Simulation summary

crystal; functional; remark; result
gas-phase reaction MoCl4 + H2 → MoHCl3 + HCl; ωB97M-V//PBE0-D3(BJ); "not checked against measurements; oxidative addition wasn't searched"; "activation enthalpy at 298 K (one step, from separated reactants) 129.6 kJ/mol; Gibbs energy of activation at 298 K and 1 bar (one step, from separated reactants) 160 kJ/mol; Gibbs energy of activation at 500 K and 1 bar (one step, from separated reactants) 181 kJ/mol; Gibbs energy of activation at 700 K and 1 bar (one step, from separated reactants) 203 kJ/mol"
abstraction Al(CH₃)₂Cl(g) + H(g) → Al(CH₃)₂(g) + HCl(g); CCSD(T)//ωB97X-D3(BJ); "the same calculation in ωB97M-V missed its lab check on activation energies; the saddle lies below the separated products"; activation enthalpy at 298 K (from separated reactants, doublet path) 74.8 kJ/mol